SevenNet-l3i5 (machine-learned potential) predicts that FePtNi6 [P4/mmm] (-0.5% biaxial strain in the (110) plane) has a volume of 11.4 Å³ per atom.